First-principles data

Cd3Hg3S2Te4 in Pm by r2SCAN => lattice constant a 7.772 Å, lattice constant b 4.490 Å, lattice constant c 11.01 Å
CuYAs2 in I4/mmm by HSE06 => computed band gap 0.00 eV
PtRbCsC2 (11-20) in P3m1, film thickness 11.0 Å by rev-vdW-DF2 => electron affinity 1.65 eV
Nb5S2 (110) in I4/mmm, film thickness 4.7 Å by PBEsol => density of states within about 0.2 eV of the Fermi level 1.112 states/eV per atom
Bi2OS2 in Ibam, point defect Mg(Bi), site fraction 1/12 by LDA (remark: doubtful: it includes the strain energy of another functional's geometry) => substitution energy -1.22 eV
CuBaPS4 in I-4 by PBEsol => shear modulus (Hill average) 11.13 GPa, Young's modulus (Hill average) 30.23 GPa, elastic constant C11 68.54 GPa, elastic constant C12 26.81 GPa, elastic constant C13 30.75 GPa
IrBaCsH6 (110) in F-43m, film thickness 8.8 Å by rSCAN (remark: doubtful: it includes the strain energy of another functional's geometry) => surface energy 0.27 J/m²
Pd9Sn2Bi in P4/mmm, neutral Sn-on-Pd antisite (site 3 of 4), 24-atom cell by SCAN+rVV10 => density of states within about 0.4 eV of the Fermi level 0.526 states/eV per atom
Cs3ReO4 in Imm2, Cr substituting for Re, 1 in 4 by HSE06 => computed widest gap near the Fermi level 2.235 eV, computed gap between filled and empty levels 2.235 eV, net spin moment of the cell 1 μB, largest spin moment on one atom 0.829 μB
MoCrAs2 in Pmc2_1 by SCAN+rVV10 => density of states within about 0.2 eV of the Fermi level 0.680 states/eV per atom
cotunnite lead dichloride (001) in Pnma, film thickness 5.0 Å by r2SCAN => surface energy 0.27 J/m²
ordered InTe0.25S0.75 in Pm by PBEsol => bulk modulus 32 GPa
Sr2Ag2Ga in C2/c, (100) surface, 10.0 Å film by r2SCAN => work function 2.43 eV
Al3IrHf3Si2 in P-62m by PBEsol => volume 16.3 Å³ per atom
CrV3 in P4/mmm by PBEsol => density of states within about 0.4 eV of the Fermi level 1.348 states/eV per atom
ZnSnSb2 in I-42d by MS0 => computed gap between filled and empty levels 0.018 eV